formula  symmetry  case  method  E_f [eV atom⁻¹]
CsNa2  P63/mmc  -  LDA  -0.02
Al₂B₂PN₃  P6̄m2  -  rVV10  0.86
paraguanajuatite (bismuth selenide)  -  freestanding sheet, 1 layer thick  PBE+D3(BJ)  -0.32
ZnHgCd₄Se₃Te₃  Cm  -  SevenNet-l3i5 (machine-learned potential)  -0.47